Calculated properties

According to r²SCAN+rVV10, Cs4TlBi3 (Pmm2, No. 25) has a V/N of 50.0 Å³/atom.
At the r²SCAN+rVV10 level, a neutral Ag vacancy in AgPd2Se3 (P-3m1) shows a total magnetic moment difference (cell with one vacancy minus perfect cell) of 0.00 μB.
At the r²SCAN+rVV10 level, Ag2CuGeSe4 (I-42m, No. 121) shows a magnetic moment per atom of 0.00 μ_B/atom.
At the DFT (r2SCAN) level, Mg2ZrCu (P4/nmm) shows a density ρ of 4.31 g/cm^3, a formation energy with respect to competing phases of 18 meV per atom, a crystal binding energy relative to isolated atoms of 3.33 eV atom⁻¹ and an electronic density of states at the Fermi level N(EF) of 0.37 per eV per atom.